When SiSnO$_{4}$ [Cmmm] is calculated with HSE03, the calculated minimum direct band gap is 3.738 eV.
When hcp iridium [P6$_{3}$/mmc] is calculated with MEAM (force field), the min. optical phonon freq. at Γ (imag. as negative) is 144.3 cm⁻¹.